DFT results

- monolayer ZrS3 on Ti3C2Cl2: r2SCAN+rVV10 unrelaxed work of adhesion 0.273 J m⁻², interlayer distance 3.34 angstrom, work function Φ of the contact 4.38 eV, shift of the vacuum level caused by the 2D overlayer 0.428 eV
- monolayer GaSe supported on Nb$_2$CS$_2$: r2SCAN+rVV10 unrelaxed work of adhesion 0.267 J m⁻², interlayer distance 3.38 angstrom, work function Φ of the contact 5.79 eV, shift of the vacuum level caused by the 2D overlayer -0.291 eV